DFT results

According to r2SCAN meta-GGA, In2Ni2O7 (P-1, triclinic) has a density of 5.32 g/cm³, an energy above competing phases of 312 meV/atom and a cohesive energy of 4.14 eV/atom.

At the DFT (PBEsol) level, the (10-12) AlZrPt2 surface (P63/mmc, hexagonal) shows a surface energy of 2.05 J/m2.